DFT results

- AcOAt (P4/nmm): r2SCAN+rVV10 avg. Bader vol. (Ac) 23.8 Å^3, avg. Bader vol. (O) 14.6 Å^3, avg. Bader vol. (At) 50.4 Å^3